{"compound": "SiPtO4", "space_group": "I41md", "method": "DFT (PBEsol)", "hole effective mass (harmonic mean over directions) [m0]": 1.586}
{"compound": "NaIrS2", "space_group": "P63/mmc", "method": "r2SCAN meta-GGA", "hole effective mass (harmonic mean over directions) [m0]": 1.057}
{"compound": "HfZnO3", "space_group": "R-3", "method": "DFT (PBEsol)", "remark": "doubtful", "hole effective mass (harmonic mean over directions) [m0]": 1.564}
{"compound": "ScK2Cl5", "space_group": "P4/mmm", "method": "SCAN+rVV10", "remark": "doubtful", "hole effective mass (harmonic mean over directions) [m0]": 1.372}
{"compound": "NbK3Se4", "space_group": "I-43m", "method": "DFT-LDA", "hole effective mass (harmonic mean over directions) [m0]": 0.882}
{"compound": "BiZn3Sr3As2H3", "space_group": "R3", "method": "DFT (PBEsol)", "hole effective mass (harmonic mean over directions) [m0]": 0.316, "polycrystalline shear modulus in the Voigt-Reuss-Hill approximation [GPa]": 35.65, "Hill Young's modulus E_H [GPa]": 86.77, "highest Gamma-point phonon wavenumber of the calculated cell [1/cm]": 1234, "energy of mixing ΔE_mix (reference states: SrZnBiH and SrZnAsH, both in space group P3m1) [meV/atom]": 9.682, "Voigt-Reuss-Hill Poisson ratio ν_VRH": 0.217}
{"compound": "MoLiNa2F6", "space_group": "Fm-3m", "method": "LDA (VWN)", "remark": "doubtful", "hole effective mass (harmonic mean over directions) [m0]": 5.680}
{"compound": "AgScS2", "space_group": "P3m1", "method": "DFT (PBEsol)", "hole effective mass (harmonic mean over directions) [m0]": 0.433, "polycrystalline shear modulus in the Voigt-Reuss-Hill approximation [GPa]": 20.73, "Hill Young's modulus E_H [GPa]": 57.25, "c11 [GPa]": 114.1, "c12 [GPa]": 54.41}
{"compound": "ordered GaTe0.5S0.5", "space_group": "R3m", "method": "mBEEF", "hole effective mass (harmonic mean over directions) [m0]": 0.488}
{"compound": "CdBa2F6", "space_group": "P-3m1", "method": "r2SCAN meta-GGA", "remark": "doubtful", "hole effective mass (harmonic mean over directions) [m0]": 2.360}
{"compound": "C2HgN2Te2", "space_group": "P21/c", "method": "rVV10", "hole effective mass (harmonic mean over directions) [m0]": 1.382, "polycrystalline shear modulus in the Voigt-Reuss-Hill approximation [GPa]": 6.01, "Hill Young's modulus E_H [GPa]": 15.96, "Voigt-Reuss-Hill Poisson ratio ν_VRH": 0.327}
{"compound": "PbBaTe2", "space_group": "R3m", "method": "DFT-LDA", "hole effective mass (harmonic mean over directions) [m0]": 1.048}
{"compound": "AlGaInAs3", "space_group": "C2221", "method": "DFT-LDA", "hole effective mass (harmonic mean over directions) [m0]": 0.106}
{"compound": "BiSO", "space_group": "I4/mmm", "method": "DFT (PBEsol)", "remark": "doubtful: the gap is so narrow that the bands may be inverted", "hole effective mass (harmonic mean over directions) [m0]": 0.258}
{"compound": "SnPb5O8", "space_group": "P-1", "method": "r2SCAN meta-GGA", "remark": "doubtful", "hole effective mass (harmonic mean over directions) [m0]": 1.843}
{"compound": "Ag2CdSiS3Te", "space_group": "Cm", "method": "DFT (PBEsol)", "hole effective mass (harmonic mean over directions) [m0]": 0.686, "polycrystalline shear modulus in the Voigt-Reuss-Hill approximation [GPa]": 16.83, "Hill Young's modulus E_H [GPa]": 45.78, "Voigt-Reuss-Hill Poisson ratio ν_VRH": 0.360, "aggregate compressional wave velocity V_P [km/s]": 3.868}
{"compound": "Mg5SrN2Sb2", "space_group": "I4/mmm", "method": "HSE06 hybrid DFT", "hole effective mass (harmonic mean over directions) [m0]": 0.164}
{"compound": "VTaZnO6", "space_group": "P1", "method": "DFT (PBEsol)", "remark": "doubtful", "hole effective mass (harmonic mean over directions) [m0]": 3.233}
{"compound": "Na3AsS4", "space_group": "Pmn21", "method": "HSE06 hybrid DFT", "remark": "doubtful", "hole effective mass (harmonic mean over directions) [m0]": 2.567}
{"compound": "AlGa3NP3", "space_group": "Pmm2", "method": "DFT (PBEsol)", "hole effective mass (harmonic mean over directions) [m0]": 0.265, "polycrystalline shear modulus in the Voigt-Reuss-Hill approximation [GPa]": 55.20, "Hill Young's modulus E_H [GPa]": 139.8, "Voigt-Reuss-Hill Poisson ratio ν_VRH": 0.266, "Vickers hardness predicted by an empirical model [GPa]": 8.336}
{"compound": "La2Br4ICl", "space_group": "Amm2", "method": "HSE06 hybrid DFT", "remark": "doubtful: it relaxed to a cell whose proportions differ from the given one's by over 8%", "hole effective mass (harmonic mean over directions) [m0]": 1.257, "polycrystalline shear modulus in the Voigt-Reuss-Hill approximation [GPa]": 5.33, "Hill Young's modulus E_H [GPa]": 13.41, "highest Gamma-point phonon wavenumber of the calculated cell [1/cm]": 221.6, "energy of mixing ΔE_mix (reference states: LaBr2I and LaBr2Cl, both in space group Cmcm) [meV/atom]": 4.255, "Voigt-Reuss-Hill Poisson ratio ν_VRH": 0.259}
{"compound": "ZnAg2SiS2TeSe", "space_group": "P1", "method": "DFT-LDA", "hole effective mass (harmonic mean over directions) [m0]": 0.843}
{"compound": "CuKC2", "space_group": "P4/mmm", "method": "SG4", "hole effective mass (harmonic mean over directions) [m0]": 1.042, "polycrystalline shear modulus in the Voigt-Reuss-Hill approximation [GPa]": 17.24, "Hill Young's modulus E_H [GPa]": 44.24, "c11 [GPa]": 28.33, "c12 [GPa]": 12.94}
{"compound": "LiYO2", "space_group": "P63/mmc", "method": "DFT (PBEsol)", "hole effective mass (harmonic mean over directions) [m0]": 1.320, "c11 [GPa]": 190.8, "c12 [GPa]": 62.25, "c13 [GPa]": 48.10, "c33 [GPa]": 226.0}
{"compound": "Mg4HgO5", "space_group": "I4/m", "method": "DFT-LDA", "remark": "doubtful", "hole effective mass (harmonic mean over directions) [m0]": 1.856}
{"compound": "ZrLiNO", "space_group": "Pmmn", "method": "TASK", "remark": "doubtful", "hole effective mass (harmonic mean over directions) [m0]": 0.444}
{"compound": "ZnSr2PAs", "space_group": "P21/m", "method": "r2SCAN meta-GGA", "hole effective mass (harmonic mean over directions) [m0]": 0.221}
{"compound": "Mg4S2SeTe", "space_group": "Amm2", "method": "TASK", "hole effective mass (harmonic mean over directions) [m0]": 0.611}
{"compound": "K2GeCl6", "space_group": "I4/m", "method": "SCAN", "remark": "doubtful", "hole effective mass (harmonic mean over directions) [m0]": 1.904}
{"compound": "SnNa2BaS2Se2", "space_group": "C2", "method": "DFT (PBEsol)", "hole effective mass (harmonic mean over directions) [m0]": 1.083}
{"compound": "K5H4F", "space_group": "Immm", "method": "DFT (PBEsol)", "hole effective mass (harmonic mean over directions) [m0]": 1.556, "polycrystalline shear modulus in the Voigt-Reuss-Hill approximation [GPa]": 12.33, "Hill Young's modulus E_H [GPa]": 29.89, "Voigt-Reuss-Hill Poisson ratio ν_VRH": 0.212, "aggregate compressional wave velocity V_P [km/s]": 4.432}
{"compound": "Pb4CdSTe4", "space_group": "R-3m", "method": "r2SCAN meta-GGA", "hole effective mass (harmonic mean over directions) [m0]": 0.262}